Simulation summary

Formula  System  Method  Remark  Mean bond distance of the stretching bonds [angstrom]
4H-SiC(0001) with one Si–H bond at every outermost Si atom  band of the symmetric Mo-O stretch of O bonded to Mo (one mode per cell) at the reacting site after the step Si-H* + MoO2Cl2 → Si-MoO2Cl* + HCl, 1.0 nm² per periodic cell  rev-vdW-DF2  the product may have lower forms  1.692